r2SCAN+rVV10 predicts that Cu(111) on Ta3N5(110) (pseudobrookite type) has an interfacial separation of 1.73 Å.
a dielectric-dependent hybrid with spin–orbit coupling gives the interface of K0.5Ag0.5Nb0.5Sb0.5O3 with KNbO3, coherently strained to (001)-oriented SrTiO3 (remark: this method failed a lab check: barrier for electrons) a conduction band step from K0.5Ag0.5Nb0.5Sb0.5O3 to KNbO3 of -1.099 eV.
HSE06 with spin–orbit coupling gives the interface of InxAl1−xSb (x = 0.125) with GaAs1−xSbx (x = 0.9375), coherently strained to (001)-oriented In0.125Al0.875Sb a conduction band step from In0.125Al0.875Sb to GaAs0.0625Sb0.9375 of -0.767 eV, a valence band step from GaAs0.0625Sb0.9375 to In0.125Al0.875Sb of -0.454 eV, a calculated band gap E_g of In0.125Al0.875Sb of 1.489 eV and a calculated band gap E_g of GaAs0.0625Sb0.9375 of 0.268 eV.
r2SCAN+rVV10 with HSE06 band edges gives a bilayer with WSeTe on top of MoxW1−xTe2 (x = 0.75) (remark: this method failed a lab check: barrier for holes) a valence band step from WSeTe to Mo0.75W0.25Te2 of -0.298 eV.